HSE gives Cs₂K₂Mg₄SbAs₃ in I4mm a calculated minimum direct energy gap of 1.660 eV.
BLYP gives Ni₂AuSn₂ in P3m1 a cell volume per atom of 19.1 A^3/atom.
GGA-PBEsol gives GaBP₂ in P4̄m2 (remark: without LO-TO splitting) a highest optical phonon frequency at Γ of 675 cm⁻¹.
WC predicts that ScZnIn₂ in P4/mmm has a lowest zone-center optical phonon frequency (negative if imaginary) of 92.50 cm⁻¹.